Computed values

Crystal & Space group & Theory & net magnetization [μB per atom] \\
\hline
BiKCs$_2$F$_6$ & No. 87 & r²SCAN+rVV10 & 0.00 \\
ScFe$_2$F$_9$ & No. 164 & r²SCAN+U & 0.00 \\